DFT results

hexagonal ordered B2Se1.5S1.5 [#190] was studied in optB86b-vdW, where its density ρ equals 2.73 g/cm^3 and its signed distance to the hull of all other phases (positive above) equals 110 meV/atom.

Within DFT-r2SCAN, cubic Cu2P [#225] is found to have a density ρ of 6.50 g/cm^3, a signed distance to the hull of all other phases (positive above) of -24 meV/atom, a cohesive energy (E_coh) of 3.85 eV/atom and a DOS at E_F of 0.38 per eV per atom. As measured, Cu2P (phase not stated) has a density of 6.4 g/cm³.

triclinic Cs4BiSbO5 [#2] was studied in r²SCAN+rVV10, where its density ρ equals 5.44 g/cm^3 and its cohesive energy (E_coh) equals 3.64 eV/atom.

orthorhombic ordered BeTe0.5S0.5 [#33] was studied in r²SCAN+rVV10, where its density ρ equals 4.08 g/cm^3, its signed distance to the hull of all other phases (positive above) equals 69 meV/atom and its cohesive energy (E_coh) equals 4.12 eV/atom.

orthorhombic CdGe11Se12 [#26] was studied in r²SCAN+rVV10, where its density ρ equals 5.36 g/cm^3 and its cohesive energy (E_coh) equals 3.53 eV/atom.

Within DFT-r2SCAN, tetragonal Cu3O [#119] is found to have a density ρ of 7.09 g/cm^3, a signed distance to the hull of all other phases (positive above) of 133 meV/atom, a cohesive energy (E_coh) of 3.88 eV/atom and a DOS at E_F of 0.18 per eV per atom.

Within DFT-r2SCAN, orthorhombic ZrTa2C2 [#71] is found to have a density ρ of 11.36 g/cm^3, a signed distance to the hull of all other phases (positive above) of 50 meV/atom, a cohesive energy (E_coh) of 8.14 eV/atom and a DOS at E_F of 0.29 per eV per atom.

monoclinic Ni2Pd3Te5Se5 [#8] was studied in r²SCAN+rVV10, where its density ρ equals 7.66 g/cm^3, its signed distance to the hull of all other phases (positive above) equals 33 meV/atom, its cohesive energy (E_coh) equals 3.59 eV/atom and its DOS at E_F equals 0.44 per eV per atom.

orthorhombic Si7C6 [#17] was studied in DFT-r2SCAN, where its density ρ equals 3.07 g/cm^3 and its cohesive energy (E_coh) equals 6.24 eV/atom.

Within DFT-r2SCAN, RbHf2W3N6 [P-6m2] is found to have a density ρ of 12.92 g/cm^3, a signed distance to the hull of all other phases (positive above) of 379 meV/atom, a cohesive energy (E_coh) of 6.21 eV/atom and a DOS at E_F of 0.35 per eV per atom.

CsTi24O6N21 [P-31m] was studied in DFT-r2SCAN, where its density ρ equals 4.93 g/cm^3, its signed distance to the hull of all other phases (positive above) equals 5 meV/atom, its cohesive energy (E_coh) equals 6.60 eV/atom and its DOS at E_F equals 0.36 per eV per atom.

Within DFT-r2SCAN, monoclinic Nb4C5 [#6] is found to have a density ρ of 7.02 g/cm^3, a signed distance to the hull of all other phases (positive above) of 279 meV/atom, a cohesive energy (E_coh) of 7.37 eV/atom and a DOS at E_F of 0.30 per eV per atom.

rhombohedral Th2N3H2 [#166] was studied in r²SCAN+D4, where its density ρ equals 8.54 g/cm^3, its signed distance to the hull of all other phases (positive above) equals 208 meV/atom and its DOS at E_F equals 0.26 per eV per atom.

MgS2O7 [P-1] was studied in DFT-r2SCAN, where its density ρ equals 2.46 g/cm^3, its signed distance to the hull of all other phases (positive above) equals -72 meV/atom and its cohesive energy (E_coh) equals 4.54 eV/atom.

orthorhombic TlBa2SmO5 [#62] was studied in DFT-r2SCAN, where its density ρ equals 6.87 g/cm^3 and its signed distance to the hull of all other phases (positive above) equals 10 meV/atom.

tetragonal Ba3CrO5 [#123] was studied in DFT-PBEsol, where its density ρ equals 6.43 g/cm^3, its signed distance to the hull of all other phases (positive above) equals 33 meV/atom and its DOS at E_F equals 0.36 per eV per atom.